Simulation summary

- rhombohedral As2CdCs2K2 in No. 166: WC formation energy -0.51 eV per atom